Simulation summary

| Compound | System | Method | Remark | Result |
|---|---|---|---|---|
| the gas-phase dissociative ionization e⁻ + Ir(CO)2(NO) → Ir(CO)2⁺ + NO + 2 e⁻ | - | PBE0-D3(BJ)//ωB97X-D3(BJ) | not checked against measurements; a ground state's spin is unsure | thermodynamic threshold (T = 0 K) 10.63 eV |
| amorphous InGaZnO4 cooled from the melt at 270 K/ps | O atom (bonded to 1 In and 2 Ga; 3.77 Å from the defect) at an O vacancy (charge +2; the missing O was bonded to 2 Ga and 1 Zn; nearest metals Ga at 2.1 Å, Ga at 2.7 Å, Zn at 2.7 Å, Ga at 3.4 Å and Zn at 3.9 Å) | r2SCAN meta-GGA | not checked against measurements; a learned potential made the glass; without the cell's charged background, about 0.2 eV higher per unit of positive charge; with the core hole its sign may differ | O 1s binding energy shift in the initial-state approximation, relative to the O mean in the pristine film 0.36 eV; initial-state ΔBE(O 1s) vs. the same atom without the defect 0.10 eV |
| TiO2 in the rutile structure with 4 Ta in place of Ti and 1 vacant Ti site for every 16 formula units | lowest in energy of the configurations sampled, zero-stress F222 structure, undistorted rutile axes a ≤ b, monodomain at 0 K with strain held fixed | r2SCAN+rVV10 with PBEsol's Born charges and ε∞ | this method missed its lab check; the rutile cell can't hold a distortion that may lower it; functionals disagree on whether it's polar; undoped rutile TiO2 comes out much too soft | smallest principal value of the zero-frequency dielectric tensor 119; intermediate principal static dielectric constant 171; static dielectric constant ε_s (largest principal component) 1310 |
| methylated amorphous SiO2 with 2.8 Si-CH3/nm² and 1.4 OH/nm² (model of SiOCH) | reaction OH* + nPrCOOH → C4H7O2* + H2O (nPrCOOH = butanoic acid), lateral cell area: 1.45 nm² | ωB97M-V//r2SCAN+rVV10 | not checked against measurements; one patch of a glass that a learned potential made; the slab may have a lower form | reaction energy from the separated reactants to the adsorbed products -0.49 eV; energy of the separated products relative to the separated reactants -0.13 eV; desorption energy of the gaseous by-product 0.37 eV |